DFT results

Calculations on a two-dimensional (2D) nanosheet of VPt2Se6 [C2/m] (2-layer) with PBE+D3(BJ) (remark: doubtful: the cells may differ in a second way, such as a distortion that only some of them made, so their differences needn't come from the stated change) yield an ionization potential of 4.94 eV. With DFT-LDA, we obtain for a (010) slab of Hf2CN [Pmmn] (slab thickness = 6.8 Å) a density of states within about 0.2 eV of the Fermi level of 0.209 states/eV per atom. Calculations on ordered Sn0.75Ge0.25O2 [I-42m] with DFT (PBEsol) yield a density of 7.080 g/cm³, a mean distance to the nearest neighbour of 1.940 Å, a lattice constant a of 4.958 Å, a lattice constant c of 10.62 Å and a mean distance from Sn to its 4 nearest neighbours of 2.073 Å. Calculations on CsSbF6 [R-3] with HSE06@PBE yield a theoretical band gap of 7.84 eV. With MACE-MPA-0 (machine-learned potential), we obtain for a neutral missing silicon atom in CoNiSi4 [P4/mmm] (24-atom supercell, referenced to the pure elements) a formation energy of 1.56 eV. Calculations on a neutral Ti vacancy in TiSi [Cmmm] (32-atom cell, Ti-rich) with PET-OMat-S (machine-learned potential) yield a formation energy of 1.48 eV. Calculations on a two-dimensional (2D) nanosheet of Sn2ZnO3 [P2_1/m] (2-layer) with PBE+D3 yield an electron affinity of 3.24 eV. With PET-OMat-S (machine-learned potential), we obtain for the (010) surface of Rb2Pd3Se4 [Fddd] (8.5 Å film) a surface energy of 0.62 J/m2.